Relaxed structures from a DFT study of interstitial O near the interface of orthorhombic Hf0.5Zr0.5O2(100) on amorphous Al2O3

They can include metastable forms and reference structures, such as a clean host or a free molecule. Learned potentials proposed many of the starting structures, and made any amorphous part.

A periodic cell (Al54Hf25O182Zr25), relaxed in r2SCAN:
286
Lattice="11.3069 0 0 0.0483 11.343 0 0 0 24.4208" pbc="T T T"
O 7.112 3.96 0.017
O 6.19 1.604 0.068
O 3.617 8.188 0.112
O 7.524 8.695 0.108
O 4.487 10.784 0.095
O 1.373 3.412 0.152
O 4.695 4.49 0.216
O 8.617 6.117 0.153
O 10.079 10.079 0.384
O 9.011 2.179 0.525
O 11.125 6.453 0.512
O 1.811 10.987 0.534
Zr 6.425 11.109 0.936
Zr 1.908 1.655 1.132
Zr 8.863 4.247 1.143
Zr 4.14 6.392 1.053
Zr 11.102 8.321 1.24
Hf 5.539 3.047 1.448
Hf 1.071 5.07 1.415
Hf 9.88 0.611 1.549
Hf 7.549 7.214 1.499
Hf 3.254 9.738 1.462
O 3.787 1.823 1.793
O 8.169 10.945 1.965
O 10.65 4.048 2.075
O 1.556 8.597 2.067
O 5.933 6.158 2.216
O 9.437 7.918 2.414
O 0.417 1.133 2.497
O 7.309 3.409 2.548
O 2.795 5.638 2.525
O 5.095 10.213 2.469
O 6.068 1.218 2.688
O 3.873 7.996 2.727
O 1.633 3.393 2.773
O 8.369 5.668 2.791
O 10.582 10.259 2.857
O 0.374 6.413 3.093
O 7.095 8.534 3.105
O 2.651 10.935 3.128
O 9.397 1.753 3.225
O 4.875 3.934 3.212
Zr 4.355 0.642 3.719
Zr 8.804 9.657 3.707
Zr 11.148 2.89 3.78
Zr 2.119 7.43 3.787
Zr 6.591 5.128 3.861
Hf 7.559 1.841 4.068
Hf 3.072 4.083 4.108
Hf 9.881 6.367 4.069
Hf 5.329 8.657 4.085
Hf 0.808 10.896 4.097
O 3.171 2.018 4.619
O 0.944 8.859 4.645
O 7.71 11.113 4.62
O 10.001 4.335 4.659
O 5.44 6.613 4.69
O 0.147 1.275 5.134
O 2.412 5.821 5.128
O 9.215 8.092 5.088
O 4.688 10.392 5.125
O 6.94 3.529 5.182
O 5.8 1.304 5.364
O 1.31 3.549 5.402
O 8.093 5.831 5.38
O 3.556 8.127 5.376
O 10.359 10.369 5.426
O 8.837 2.015 5.831
O 4.347 4.285 5.837
O 11.127 6.56 5.809
O 6.623 8.848 5.806
O 2.086 11.076 5.837
Zr 1.953 1.785 6.407
Zr 8.749 4.081 6.414
Zr 4.229 6.363 6.407
Zr 11.009 8.629 6.399
Zr 6.508 10.904 6.39
Hf 9.983 0.612 6.721
Hf 5.498 2.873 6.743
Hf 0.965 5.141 6.723
Hf 7.766 7.418 6.712
Hf 3.264 9.694 6.741
O 6.085 6.247 7.247
O 3.792 1.705 7.293
O 10.587 3.973 7.298
O 1.544 8.572 7.287
O 8.319 10.814 7.307
O 0.459 1.103 7.741
O 2.736 5.653 7.714
O 7.265 3.404 7.768
O 9.525 7.945 7.763
O 5.056 10.194 7.806
O 6.152 1.147 8.035
O 8.456 5.665 7.993
O 3.91 7.949 7.998
O 10.655 10.195 8.024
O 1.618 3.382 8.053
O 0.377 6.28 8.449
O 9.404 1.756 8.486
O 4.9 3.971 8.49
O 7.166 8.5 8.46
O 2.691 10.798 8.498
Zr 6.629 5.156 9.019
Zr 2.125 7.38 9.007
Zr 4.394 0.577 9.051
Zr 11.113 2.858 9.057
Zr 8.85 9.711 9.08
Hf 0.827 10.819 9.294
Hf 7.61 1.851 9.42
Hf 3.1 4 9.366
Hf 9.886 6.39 9.352
Hf 5.387 8.58 9.405
O 5.375 6.538 9.828
O 3.189 1.96 9.932
O 0.923 8.804 9.903
O 10.064 4.361 9.995
O 7.709 11.17 9.975
O 2.438 5.722 10.247
O 0.189 1.184 10.313
O 7.017 3.583 10.361
O 9.298 8.109 10.416
O 4.74 10.328 10.525
O 8.063 5.89 10.557
O 10.292 10.439 10.622
O 5.739 1.345 10.719
O 1.309 3.469 10.727
O 3.515 8.06 10.65
O 6.783 8.895 11.022
O 8.888 2.016 11.169
O 4.368 4.23 11.221
O 11.128 6.602 11.173
O 2.1 10.903 11.174
Zr 1.878 1.542 11.543
Zr 4.11 6.277 11.636
Zr 11.056 8.756 11.639
Zr 8.635 4.163 11.665
Zr 6.523 10.864 11.713
Hf 0.814 5.057 11.884
Hf 7.878 7.419 11.971
Hf 3.385 9.534 12.105
Hf 10.007 0.611 12.177
Hf 5.342 2.74 12.209
O 5.912 6.85 12.351
O 3.442 1.964 12.745
O 10.476 4.126 12.664
O 2.369 5.896 12.745
O 8.443 10.669 12.729
O 1.496 8.522 12.782
O 0.382 1.634 12.94
O 7.098 3.396 12.966
O 8.326 5.714 13.11
O 9.667 8.069 13.118
O 11.117 10.357 13.087
O 6.125 0.914 13.23
O 5.197 9.792 13.217
O 3.809 7.704 13.389
O 9.421 1.994 13.916
Al 5.604 7.833 13.903
O 7.385 8.243 13.892
O 2.835 10.473 13.858
Al 10.977 2.98 13.958
O 1.398 3.831 13.959
Al 2.123 7.161 14.038
O 4.434 3.784 14.138
Al 8.688 9.497 14.105
Al 2.923 2.858 14.198
Al 1.175 9.911 14.193
Al 7.907 2.747 14.369
O 0.349 6.368 14.451
Al 7.677 5.791 14.749
Al 10.208 7.336 14.719
O 5.92 6.115 14.797
Al 6.43 0.333 14.861
Al 4.166 10.023 14.991
Al 4.491 5.167 15.186
O 1.64 8.427 15.276
O 10.113 9.041 15.34
O 7.812 10.552 15.303
O 8.048 4.172 15.415
Al 1 4.966 15.404
O 2.783 5.818 15.355
O 6.992 1.832 15.509
O 2.447 1.962 15.522
O 5.111 8.523 15.503
O 10.81 3.914 15.578
O 0.724 10.974 15.62
O 8.989 6.546 15.744
O 5.1 11.311 15.831
Al 1.73 0.797 16.507
O 3.099 10.127 16.47
Al 9.368 4.067 16.611
Al 10.983 9.971 16.595
O 4.493 4.934 16.949
Al 2.228 8.697 16.932
Al 8.205 10.411 17.018
Al 5.748 8.108 17.088
Al 7.35 2.075 17.192
O 9.106 2.405 17.207
O 1.219 5.213 17.233
O 6.657 6.56 17.416
O 8.553 8.61 17.38
O 9.835 11.001 17.427
Al 2.96 5.693 17.458
Al 4.314 11.073 17.506
O 0.533 1.403 17.721
Al 8.637 6.812 17.715
O 3.156 7.427 17.72
O 7.175 9.095 17.731
O 7.353 0.429 17.807
O 0.703 9.158 17.803
O 2.826 0.707 17.919
O 6.452 3.268 17.947
Al 5.985 4.918 17.907
O 8.921 5.045 18.009
O 4.983 9.432 17.953
Al 10.166 1.302 18.091
O 10.402 7.043 18.317
Al 0.318 5.806 18.651
O 5.086 0.334 19.007
Al 1.652 1.105 19.194
O 3.128 5.365 19.289
Al 0.059 8.312 19.315
Al 6.897 0.129 19.494
O 1.28 7.009 19.502
O 10.159 2.067 19.728
O 5.878 4.997 19.668
O 8.006 6.824 19.709
Al 4.937 9.278 19.671
O 1.655 2.854 19.759
O 10.857 4.699 19.78
Al 3.084 7.253 19.81
O 5.009 7.517 19.835
O 3.183 9.186 19.936
Al 9.053 5.131 19.973
O 0.535 11.201 20.002
O 9.843 8.901 20.126
O 8.693 0.128 20.163
Al 3.038 3.897 20.238
O 4.439 2.864 20.3
O 8.131 3.692 20.326
Al 6.329 6.509 20.341
Al 4.453 1.11 20.449
O 6.775 1.654 20.397
Al 0.046 3.152 20.41
Al 6.269 3.409 20.427
O 6.378 10.032 20.359
O 2.771 0.558 20.538
Al 8.574 1.948 20.653
Al 10.233 10.598 20.664
Al 2.025 10.264 20.787
O 0.815 8.935 20.989
Al 8.917 7.712 21.145
O 9.324 5.997 21.567
O 3.068 7.158 21.82
O 2.494 4.297 21.932
O 5.005 0.32 21.977
O 7.745 8.733 22.032
O 0.184 2.727 22.116
O 6.433 6.292 22.073
Al 6.331 10.318 22.108
O 6.187 3.566 22.248
O 8.708 2.074 22.424
O 0.469 6.357 22.441
Al 0.266 8.115 22.425
O 10.31 10.565 22.42
O 2.764 10.114 22.452
O 5.292 8.915 22.553
Al 2.127 5.902 22.652
Al 3.589 8.567 22.808
Al 1.765 2.977 22.905
O 9.86 7.99 22.902
Al 3.643 0.157 23.112
Al 6.592 7.805 23.114
Al 7.218 2.516 23.331
Al 10.056 5.999 23.297
O 2.722 1.611 23.392
Al 10.163 2.46 23.438
Al 6.047 5.007 23.395
Al 8.854 9.595 23.408
O 7.438 10.884 23.394
O 10.037 4.223 23.771
O 0.817 8.931 23.847
Al 0.257 10.677 23.828
O 11.15 1.093 24.235
O 5.912 6.699 24.326
O 2.415 5.84 24.379

A periodic cell (Al54Hf25O182Zr25), relaxed in r2SCAN:
286
Lattice="11.3069 0 0 0.0483 11.343 0 0 0 24.4208" pbc="T T T"
O 7.112 3.961 0.035
O 6.195 1.598 0.08
O 3.62 8.185 0.109
O 7.527 8.697 0.116
O 4.486 10.781 0.094
O 1.387 3.407 0.165
O 4.695 4.484 0.215
O 8.62 6.122 0.159
O 10.081 10.086 0.383
O 8.99 2.181 0.506
O 11.129 6.454 0.516
O 1.809 10.987 0.528
Zr 6.423 11.101 0.935
Zr 1.909 1.647 1.139
Zr 8.863 4.255 1.147
Zr 4.141 6.39 1.051
Zr 11.098 8.325 1.233
Hf 1.074 5.069 1.417
Hf 9.872 0.619 1.548
Hf 5.539 3.045 1.454
Hf 7.546 7.216 1.505
Hf 3.251 9.735 1.457
O 3.787 1.824 1.797
O 8.167 10.948 1.964
O 10.649 4.043 2.072
O 1.548 8.597 2.065
O 5.927 6.163 2.224
O 9.439 7.922 2.419
O 0.41 1.139 2.498
O 2.794 5.641 2.527
O 5.089 10.214 2.467
O 7.306 3.413 2.559
O 6.065 1.218 2.693
O 3.865 7.999 2.728
O 1.628 3.397 2.781
O 8.366 5.673 2.797
O 10.575 10.269 2.857
O 0.37 6.406 3.102
O 7.091 8.539 3.108
O 2.642 10.942 3.119
O 9.388 1.76 3.221
O 4.871 3.936 3.216
Zr 4.347 0.648 3.718
Zr 8.8 9.663 3.708
Zr 11.141 2.897 3.783
Zr 2.112 7.433 3.788
Zr 6.585 5.133 3.867
Hf 7.552 1.848 4.072
Hf 3.066 4.089 4.112
Hf 9.876 6.374 4.076
Hf 5.322 8.661 4.085
Hf 0.801 10.901 4.096
O 3.16 2.023 4.618
O 0.936 8.863 4.645
O 7.704 11.12 4.62
O 9.991 4.34 4.662
O 5.432 6.618 4.696
O 0.137 1.282 5.133
O 2.403 5.827 5.133
O 9.206 8.1 5.093
O 4.679 10.396 5.119
O 6.93 3.536 5.195
O 5.791 1.311 5.363
O 1.299 3.557 5.407
O 8.087 5.838 5.388
O 3.547 8.131 5.377
O 10.353 10.376 5.428
O 8.829 2.025 5.834
O 4.337 4.292 5.841
O 11.116 6.567 5.818
O 6.613 8.853 5.809
O 2.075 11.084 5.833
Zr 1.939 1.792 6.407
Zr 8.739 4.09 6.421
Zr 4.22 6.368 6.41
Zr 10.995 8.637 6.403
Zr 6.499 10.911 6.388
Hf 9.973 0.619 6.724
Hf 5.491 2.88 6.747
Hf 0.955 5.147 6.729
Hf 7.754 7.427 6.721
Hf 3.25 9.701 6.735
O 3.779 1.716 7.282
O 10.573 3.983 7.303
O 6.076 6.25 7.253
O 1.528 8.579 7.292
O 8.312 10.818 7.301
O 0.446 1.112 7.745
O 2.724 5.66 7.722
O 7.258 3.414 7.788
O 9.515 7.953 7.771
O 5.038 10.206 7.794
O 6.142 1.159 8.028
O 8.441 5.678 8.01
O 3.895 7.958 7.996
O 10.645 10.205 8.03
O 1.597 3.393 8.053
O 9.389 1.758 8.492
O 4.885 3.978 8.491
O 0.362 6.291 8.465
O 7.155 8.518 8.464
O 2.67 10.804 8.493
Zr 4.373 0.595 9.039
Zr 6.613 5.156 9.028
Zr 2.113 7.397 9.013
Zr 11.098 2.864 9.063
Zr 8.837 9.726 9.08
Hf 0.816 10.826 9.302
Hf 7.594 1.857 9.428
Hf 3.078 4.017 9.365
Hf 9.877 6.397 9.365
Hf 5.366 8.607 9.395
O 5.368 6.556 9.818
O 3.153 1.97 9.909
O 0.908 8.81 9.924
O 10.039 4.365 9.988
O 7.675 11.173 9.955
O 2.41 5.742 10.249
O 0.173 1.191 10.32
O 6.974 3.58 10.404
O 9.275 8.118 10.428
O 4.71 10.35 10.489
O 8.048 5.875 10.576
O 10.28 10.442 10.631
O 5.703 1.364 10.701
O 1.289 3.489 10.736
O 3.51 8.084 10.66
O 6.716 8.89 11.037
O 8.88 2.032 11.174
O 4.333 4.239 11.198
O 11.086 6.601 11.231
O 2.089 10.917 11.186
Zr 1.874 1.562 11.54
Zr 4.113 6.288 11.605
Zr 8.65 4.167 11.676
Zr 11.049 8.768 11.665
Zr 6.45 10.906 11.701
Hf 0.822 5.065 11.93
Hf 7.844 7.425 11.944
Hf 3.367 9.57 12.128
Hf 10.014 0.606 12.175
Hf 5.376 2.797 12.195
O 5.934 6.709 12.364
O 3.45 1.96 12.729
O 10.467 4.096 12.662
O 2.423 5.882 12.743
O 8.384 10.727 12.656
O 1.476 8.479 12.827
O 0.384 1.619 12.946
O 7.12 3.492 13.008
O 11.134 10.358 13.099
O 6.152 1.033 13.2
O 8.461 5.79 13.176
O 9.602 8.174 13.158
O 5.133 9.969 13.172
O 3.859 7.713 13.38
O 7.274 8.277 13.781
O 9.416 1.963 13.923
O 1.392 3.832 13.882
Al 5.602 7.673 13.933
O 2.8 10.406 13.923
Al 10.975 2.954 13.954
Al 2.177 7.12 14.042
Al 8.454 9.57 13.997
O 4.458 3.752 14.12
Al 2.921 2.87 14.162
Al 1.148 9.808 14.261
Al 7.91 2.728 14.374
O 0.359 6.275 14.36
Al 10.152 7.147 14.544
Al 6.291 0.425 14.838
Al 7.702 5.72 14.775
O 5.942 6.035 14.823
Al 4.171 9.959 15.021
Al 4.5 5.092 15.222
O 7.581 10.58 15.243
O 2.799 5.741 15.345
O 1.811 8.323 15.319
O 8.139 4.14 15.439
Al 1.025 4.915 15.393
O 10.814 8.704 15.405
O 9.617 9.599 15.396
O 6.954 1.868 15.527
O 5.24 8.514 15.479
O 2.364 2.132 15.562
O 10.841 3.853 15.593
O 8.922 6.665 15.714
O 0.813 10.969 15.676
O 4.921 0.049 15.793
Al 1.694 0.917 16.517
O 3.246 9.957 16.579
Al 9.413 3.971 16.677
Al 11.1 10.024 16.72
Al 8.266 10.305 16.884
O 4.474 4.84 16.973
Al 6.13 8.166 16.989
Al 2.287 8.61 16.996
Al 7.344 1.986 17.215
O 1.192 5.232 17.218
O 9.102 2.317 17.28
O 7.869 8.643 17.323
O 6.668 6.466 17.415
Al 2.956 5.63 17.501
Al 4.349 11.033 17.504
O 9.845 10.894 17.565
O 7.344 0.286 17.742
Al 8.582 6.91 17.677
O 0.49 1.391 17.758
O 3.166 7.347 17.8
O 2.818 0.686 17.872
Al 5.973 4.867 17.923
O 0.813 9.185 17.886
O 5.362 9.437 17.916
O 6.493 3.227 17.962
O 9.022 5.096 17.977
Al 10.136 1.213 18.229
O 10.358 7.177 18.264
Al 0.231 5.86 18.587
O 5.093 0.311 18.999
Al 1.664 1.097 19.19
O 3.132 5.33 19.317
Al 0.084 8.334 19.339
Al 6.928 0.096 19.458
O 1.246 6.984 19.494
Al 5.016 9.228 19.601
O 5.874 4.964 19.682
O 8.005 6.821 19.714
O 10.193 2.108 19.787
O 1.675 2.846 19.764
O 10.863 4.738 19.771
Al 3.09 7.231 19.776
O 3.24 9.204 19.841
O 5.017 7.492 19.877
Al 9.056 5.145 19.961
O 0.546 11.199 20.002
O 8.759 0.167 20.082
O 9.86 8.907 20.155
O 4.46 2.837 20.316
O 8.136 3.705 20.316
Al 3.059 3.873 20.261
Al 4.474 1.085 20.443
O 6.809 1.631 20.359
Al 0.08 3.204 20.421
Al 6.284 3.384 20.439
Al 6.332 6.478 20.351
O 6.428 10.015 20.352
O 2.79 0.548 20.515
Al 8.594 1.97 20.653
Al 10.255 10.604 20.67
Al 2.075 10.245 20.751
O 0.858 8.932 20.987
Al 8.924 7.709 21.15
O 9.331 5.999 21.57
O 3.063 7.166 21.809
O 2.519 4.294 21.948
O 5.024 0.306 21.97
O 7.757 8.722 22.044
O 0.206 2.763 22.129
O 6.445 6.269 22.085
Al 6.343 10.303 22.102
O 6.219 3.535 22.262
O 8.727 2.071 22.419
O 0.476 6.357 22.445
Al 0.284 8.117 22.422
O 2.798 10.102 22.422
O 10.311 10.572 22.42
Al 2.136 5.904 22.646
O 5.312 8.905 22.563
Al 3.609 8.558 22.801
Al 1.787 2.98 22.919
O 9.877 7.992 22.912
Al 3.656 0.149 23.101
Al 6.603 7.791 23.12
Al 10.064 6.005 23.299
O 2.732 1.602 23.388
Al 7.258 2.502 23.367
Al 10.178 2.472 23.432
Al 6.052 4.989 23.398
Al 8.858 9.593 23.413
O 7.446 10.882 23.388
O 10.037 4.229 23.779
O 0.824 8.941 23.843
Al 0.257 10.684 23.826
O 11.149 1.103 24.237
O 5.918 6.692 24.334
O 2.417 5.839 24.378

A periodic cell (Al54Hf25O182Zr25), relaxed in r2SCAN:
286
Lattice="11.3069 0 0 0.0483 11.343 0 0 0 24.4208" pbc="T T T"
O 7.111 3.957 0.02
O 6.188 1.601 0.071
O 3.618 8.184 0.114
O 7.536 8.691 0.11
O 4.48 10.782 0.087
O 1.386 3.405 0.161
O 4.695 4.487 0.212
O 8.618 6.121 0.156
O 10.083 10.083 0.386
O 9.002 2.183 0.519
O 11.128 6.453 0.509
O 1.809 10.985 0.523
Zr 6.42 11.107 0.93
Zr 1.906 1.645 1.133
Zr 8.86 4.252 1.144
Zr 4.141 6.389 1.053
Zr 11.099 8.32 1.232
Hf 1.072 5.068 1.416
Hf 9.873 0.618 1.549
Hf 5.537 3.047 1.45
Hf 7.548 7.216 1.504
Hf 3.25 9.739 1.458
O 3.784 1.825 1.792
O 8.163 10.949 1.963
O 10.647 4.051 2.073
O 1.547 8.604 2.065
O 5.928 6.165 2.22
O 9.437 7.924 2.418
O 0.412 1.14 2.497
O 2.791 5.643 2.526
O 5.087 10.219 2.466
O 7.303 3.416 2.552
O 6.063 1.222 2.691
O 3.863 8.003 2.731
O 1.627 3.399 2.779
O 8.365 5.674 2.794
O 10.571 10.273 2.865
O 0.368 6.417 3.094
O 7.088 8.541 3.107
O 2.64 10.944 3.121
O 9.389 1.762 3.223
O 4.868 3.939 3.21
Zr 4.346 0.65 3.718
Zr 8.795 9.666 3.708
Zr 11.14 2.899 3.782
Zr 2.11 7.438 3.788
Zr 6.581 5.136 3.865
Hf 7.551 1.85 4.07
Hf 3.065 4.092 4.11
Hf 9.874 6.379 4.072
Hf 5.32 8.666 4.087
Hf 0.8 10.904 4.101
O 3.163 2.026 4.622
O 0.937 8.867 4.649
O 7.705 11.123 4.624
O 9.995 4.347 4.66
O 5.427 6.623 4.689
O 0.138 1.285 5.135
O 2.401 5.832 5.126
O 9.206 8.105 5.095
O 4.678 10.401 5.124
O 6.931 3.538 5.185
O 5.791 1.313 5.364
O 1.3 3.561 5.406
O 8.083 5.844 5.381
O 3.545 8.138 5.386
O 10.354 10.38 5.437
O 8.83 2.028 5.832
O 4.339 4.299 5.834
O 11.116 6.574 5.814
O 6.614 8.859 5.808
O 2.076 11.087 5.843
Zr 1.938 1.796 6.411
Zr 8.739 4.095 6.414
Zr 4.217 6.375 6.41
Zr 10.997 8.641 6.408
Zr 6.497 10.915 6.391
Hf 9.97 0.624 6.729
Hf 5.486 2.883 6.742
Hf 0.953 5.153 6.724
Hf 7.759 7.434 6.716
Hf 3.249 9.705 6.75
O 6.076 6.266 7.245
O 3.776 1.72 7.297
O 10.573 3.988 7.302
O 1.526 8.591 7.302
O 8.308 10.824 7.313
O 0.443 1.117 7.747
O 2.72 5.667 7.706
O 7.252 3.421 7.771
O 9.514 7.963 7.778
O 5.04 10.208 7.808
O 6.138 1.161 8.03
O 8.45 5.682 7.992
O 3.892 7.964 8.012
O 10.643 10.209 8.041
O 1.599 3.395 8.052
O 9.385 1.774 8.489
O 4.885 3.99 8.48
O 0.363 6.301 8.459
O 7.153 8.514 8.465
O 2.671 10.808 8.518
Zr 6.617 5.176 9.012
Zr 2.113 7.393 9.019
Zr 4.377 0.591 9.054
Zr 11.094 2.876 9.059
Zr 8.829 9.731 9.095
Hf 0.806 10.826 9.312
Hf 7.584 1.874 9.418
Hf 3.087 4.013 9.359
Hf 9.874 6.413 9.362
Hf 5.374 8.599 9.413
O 5.353 6.551 9.819
O 3.162 1.969 9.934
O 0.93 8.82 9.947
O 10.055 4.392 10
O 7.691 11.193 9.974
O 2.437 5.737 10.226
O 0.168 1.197 10.321
O 6.982 3.607 10.367
O 8.04 5.921 10.545
O 9.297 8.133 10.451
O 4.713 10.342 10.52
O 10.283 10.445 10.633
O 5.716 1.363 10.708
O 1.28 3.492 10.723
O 3.507 8.072 10.689
O 6.767 8.912 11.018
O 8.862 2.057 11.153
O 4.343 4.229 11.2
O 11.107 6.63 11.209
O 2.085 10.919 11.249
Zr 1.86 1.575 11.546
Zr 4.119 6.268 11.619
Zr 8.601 4.2 11.66
Zr 11.052 8.769 11.678
Zr 6.479 10.886 11.713
Hf 0.768 5.053 11.907
Hf 7.885 7.449 11.981
Hf 3.369 9.533 12.145
Hf 9.962 0.653 12.153
Hf 5.338 2.764 12.221
O 5.914 6.837 12.339
O 10.422 4.116 12.663
O 2.374 5.888 12.696
O 8.402 10.715 12.694
O 3.405 1.983 12.773
O 0.361 1.637 12.948
O 1.482 8.544 12.913
O 7.097 3.422 12.979
O 8.336 5.755 13.098
O 11.07 10.428 13.079
O 6.059 0.962 13.215
O 9.7 8.174 13.223
O 5.154 9.822 13.192
O 3.818 7.68 13.447
O 7.359 8.27 13.838
O 9.393 1.989 13.924
O 1.354 3.87 13.859
Al 5.618 7.775 13.911
Al 10.945 2.981 13.952
Al 2.153 7.064 14.019
O 2.828 10.412 13.97
O 4.468 3.808 14.083
Al 8.57 9.577 14.101
Al 2.907 2.965 14.169
Al 1.108 10.126 14.151
Al 7.906 2.789 14.393
O 0.356 6.344 14.434
Al 7.765 5.84 14.767
O 5.98 6.095 14.802
Al 10.323 7.528 14.828
Al 6.314 0.432 14.866
Al 4.198 9.944 15.044
Al 4.551 5.14 15.203
O 7.624 10.617 15.241
O 2.82 5.714 15.326
O 0.526 8.685 15.329
O 8.129 4.217 15.421
Al 1.001 4.94 15.399
O 6.937 1.908 15.523
O 5.264 8.531 15.499
O 9.713 9.331 15.547
O 2.39 2.289 15.618
O 10.834 3.864 15.594
O 1.809 8.035 15.603
O 0.783 11.156 15.635
O 9.024 6.694 15.748
O 4.928 0.039 15.802
Al 1.677 1.056 16.525
O 3.222 9.928 16.567
Al 11.096 10.016 16.587
Al 9.398 4.025 16.659
Al 8.364 10.277 16.838
O 4.512 4.846 16.955
Al 6.145 8.18 17.004
Al 7.353 1.978 17.216
O 9.1 2.36 17.242
O 1.21 5.232 17.222
Al 2.351 8.662 17.284
O 6.688 6.477 17.411
O 7.859 8.662 17.373
Al 2.98 5.601 17.492
Al 4.34 11.04 17.494
O 9.91 10.957 17.506
O 7.399 0.273 17.727
Al 8.589 6.932 17.683
O 2.799 0.676 17.848
O 0.516 1.514 17.785
O 3.251 7.304 17.838
Al 6.007 4.868 17.909
O 0.777 9.242 17.892
O 5.328 9.432 17.917
O 6.509 3.219 17.987
O 9.012 5.112 17.993
Al 10.157 1.266 18.165
O 10.377 7.183 18.25
Al 0.246 5.86 18.586
O 5.108 0.338 18.957
Al 1.675 1.1 19.197
O 3.124 5.304 19.326
Al 0.069 8.35 19.33
Al 6.941 0.08 19.432
O 1.264 7.012 19.458
Al 4.996 9.221 19.597
O 5.883 4.979 19.668
O 8.008 6.833 19.718
O 3.193 9.199 19.739
O 10.169 2.088 19.77
O 1.678 2.83 19.807
O 10.871 4.732 19.764
Al 3.108 7.18 19.797
O 5.008 7.499 19.925
Al 9.057 5.141 19.958
O 0.559 11.213 20.015
O 8.729 0.138 20.13
O 9.857 8.913 20.152
O 6.796 1.623 20.346
O 4.465 2.838 20.305
O 8.14 3.697 20.32
Al 3.058 3.857 20.281
O 6.395 10.02 20.341
Al 4.512 1.085 20.428
Al 0.061 3.185 20.411
Al 6.287 3.386 20.407
Al 6.342 6.483 20.354
O 2.828 0.527 20.488
Al 8.58 1.95 20.654
Al 2.073 10.243 20.733
Al 10.254 10.614 20.668
O 0.857 8.931 20.98
Al 8.924 7.714 21.149
O 9.336 6 21.563
O 3.062 7.161 21.806
O 5.037 0.311 21.969
O 2.519 4.29 21.961
O 7.755 8.736 22.035
O 0.186 2.756 22.124
O 6.462 6.272 22.086
Al 6.353 10.3 22.093
O 6.204 3.545 22.241
O 8.71 2.067 22.423
O 0.477 6.361 22.437
Al 0.281 8.121 22.417
O 2.819 10.088 22.391
O 10.318 10.569 22.421
O 5.316 8.905 22.567
Al 2.132 5.9 22.653
Al 3.617 8.55 22.809
Al 1.769 2.97 22.912
O 9.874 7.993 22.905
Al 3.66 0.146 23.085
Al 6.609 7.794 23.121
Al 7.228 2.507 23.34
Al 10.062 6.003 23.294
O 2.718 1.59 23.371
Al 10.164 2.468 23.434
Al 6.052 4.994 23.391
Al 8.861 9.597 23.411
O 7.445 10.881 23.393
O 10.035 4.229 23.776
O 0.827 8.941 23.838
Al 0.256 10.683 23.827
O 11.147 1.1 24.235
O 5.913 6.695 24.329
O 2.415 5.842 24.381
